PET-MAD-S 1.6 (machine-learned potential) predicts that Al4GaN5 (space group I-4, no. 82) has a shear modulus (VRH average) of 127.5 GPa, a Young's modulus E in the Hill approximation of 313.9 GPa, a single-crystal elastic constant C11 of 331.0 GPa, a single-crystal elastic constant C12 of 105.4 GPa, a single-crystal elastic constant C13 of 145.5 GPa and a single-crystal elastic constant C33 of 293.1 GPa.